- Ti2MoAs5 (Cm, No. 8): r²SCAN+rVV10 ρ 6.73 g/cm3, energy above the convex hull of competing phases 98 meV/atom, cohesive energy Ec 4.47 eV/atom, N(EF) 0.07 per eV per atom
- La6Cr6O17 (C2, No. 5): the RPA on the spins' coupling (on r²SCAN+U's orbitals) E_AFM − EFM (RPA) -193 meV per magnetic atom
- MnPd4Ag (P4/mmm, No. 123): r2SCAN magnetic moment per atom 0.00 μ_B/atom
- Hf2PNS (P3m1): r²SCAN+rVV10 enthalpy of formation -1.71 eV/atom
- MgGaAl2ZrN5 (R3m, No. 160): r2SCAN modulus of rigidity (G) 108 GPa, Young modulus 273 GPa
- triiron silicide(210) surface (Pm-3n, No. 223): r2SCAN work function 4.44 eV
- V2Mn2C (P4/nmm, No. 129): r2SCAN calculated band gap Eg 0.00 eV
- Mn3Co4Ge (P4/mmm), (111) surface: r2SCAN γ_surf 2.19 J/m²
- cubic perovskite CaCoH3: r2SCAN maximum local magnetic moment 1.41 μ_B, magnetization 0.00 T, E(lowest non-FM order) − E(FM) -329 meV per magnetic atom
- Cu3ZnO4 (P2/c, No. 13): r2SCAN V/N 10.5 Å^3/atom
- Cu3PdSbSe5 (P1, No. 1): r²SCAN+rVV10 enthalpy of formation -0.17 eV/atom
- C3H (R-3m, No. 166): derived from diffusion Monte Carlo on cohesion (with LDA's fixed nodes) and from the RPA on formation and cohesion (on r²SCAN's orbitals) cohesive-energy deficit in the random-phase approximation (RPA) 0.41 eV/atom
- Al2O2(CO3) (Pbam, No. 55): r²SCAN+rVV10 enthalpy of formation -2.47 eV/atom
- Al2SnO5 (P2/m, No. 10): r²SCAN+rVV10 enthalpy of formation -2.78 eV/atom
- FeTiAsSe2 (P21/m, No. 11): r²SCAN+rVV10 V/N 21.4 Å^3/atom
- GaN (Pbam): r2SCAN magnetic moment per atom 0.00 μ_B/atom
- CdCoS2 (R3m): r2SCAN enthalpy of formation -0.59 eV/atom
- cesium tellurite (P-3m1, No. 164): AFQMC on cohesion (with the RPA's size correction) AFQMC cohesive energy 3.65 eV/atom, relative correlation contribution to the cohesive energy 53 %
- cesium telluride (I-42d, No. 122): r²SCAN+rVV10 magnetic moment per atom 0.00 μ_B/atom
- Cu5InSe4 (Pmc21): r²SCAN+rVV10 enthalpy of formation -0.27 eV/atom
- Na8GeO3N2 (P1): r2SCAN magnetic moment per atom 0.00 μ_B/atom
- PtN2O7 (Pc, No. 7): r²SCAN+rVV10 maximum local magnetic moment 0.56 μ_B, magnetization 0.00 T, E(lowest non-FM order) − E(FM) -20 meV per magnetic atom
- Y2Cu2MgS5 (Cmcm, No. 63): r2SCAN enthalpy of formation -1.59 eV/atom
- WFeBi2 (P-3m1, No. 164): r²SCAN+rVV10 V/N 24.6 Å^3/atom